DFT (PBEsol) predicts that ZrTiPt2Si2 (space group P-4m2) has a B0 of 173 GPa.
DFT (PBEsol) gives PdPtNi₈ (space group P4/m, tetragonal) a B0 of 230 GPa.
HSE06+D3(BJ) predicts that Bi2Cl2I3Br (space group P1) has a B0 of 12 GPa.
PET-OMat-S (machine-learned potential) gives AgSn₂P₃ (space group Cc, monoclinic) a B0 of 56 GPa.
DFT-LDA gives Pd₂AgAu (space group P2/m, monoclinic) a B0 of 196 GPa.
DFT (r2SCAN) gives In₃AsO₄ (space group P6₃, hexagonal) a B0 of 15 GPa.
DFT (PBEsol) gives HfZr₅C (space group Cm, monoclinic) a B0 of 110 GPa.
DFT (r2SCAN) predicts that Sr₂N₂Cl (space group C2/c, monoclinic) has a B0 of 49 GPa.
MACE-MPA-0+D3(BJ) (machine-learned potential) gives Al₂B₂PAs₃ (space group Cm, monoclinic) a B0 of 85 GPa.
DFT (PBEsol) gives MoTa₄NbC₆ (space group P3m1, trigonal) a B0 of 342 GPa.
MACE-MPA-0 (machine-learned potential) gives Ni₇Zn (space group Fm-3m, cubic) a B0 of 189 GPa.
PET-MAD-S 1.6+D3(BJ) (machine-learned potential) gives AgInTe2 (space group I-42m) a B0 of 20 GPa. When AgInTe2 (chalcopyrite, I-42d) is measured, the bulk modulus is 29.6 GPa.
hybrid DFT (HSE06) predicts that Mg₂Y₂ZnAu₃ (space group I4mm, tetragonal) has a B0 of 72 GPa.
PET-OMAD-S (machine-learned potential) predicts that B₃AlAsSb₃ (space group R3m, rhombohedral) has a B0 of 85 GPa.
PET-OMat-S (machine-learned potential) predicts that ZrTiFe₂ (space group P4/mmm, tetragonal) has a B0 of 161 GPa.
SevenNet-l3i5 (machine-learned potential) gives Zr4Ti2AgIn (space group Pm) a B0 of 96 GPa.
DFT (PBEsol) gives BaPtAl2 (space group R3m) a B0 of 62 GPa.
DFT (PBEsol) predicts that MgCu₂Sn₂ (space group C2/m, monoclinic) has a B0 of 70 GPa.
DFT (PBEsol) gives Al₃AsSb₂ (space group Imm2, orthorhombic) a B0 of 59 GPa.
MACE-MPA-0+D3(BJ) (machine-learned potential) predicts that ZnGa2GeO6 (space group P-3m1) has a B0 of 81 GPa.
DFT (PBEsol) predicts that Rh₂CuGe (space group P4/mmm, tetragonal) has a B0 of 226 GPa.
hybrid DFT (HSE06) gives PtAl₆ (space group C2/m, monoclinic) a B0 of 106 GPa.
PET-OMAD-S (machine-learned potential) predicts that Ag₂HgZrSTe₃ (space group Cm, monoclinic) has a B0 of 39 GPa.
PET-MAD-S 1.6 (machine-learned potential) gives Cd₃ZnS₂Te₂ (space group P3m1, trigonal) a B0 of 49 GPa.